{"compound": "clean (001)-oriented monoclinic HfO₂ surface", "system": "C atom (in C10H30N5Ta; bonded to 3 H and N; one of 10 alike) of reacted Ta(NMe2)5 (split into C8H24N4Ta (on Hf and O) and C2H6N (on Hf)), adsorbed at a surface density of 0.95 × 10¹⁴ per cm²", "method": "r2SCAN+rVV10", "remark": "the surface is metastable, as it has a lower form; includes a rearrangement of the slab; other products may be lower", "min. C-H bond distance [Å]": 1.09, "largest bonded C–H distance [Å]": 1.10, "C–N bond length [Å]": 1.45, "Δz above the uppermost heavy atom of the adsorbate-free surface [Å]": 1.5}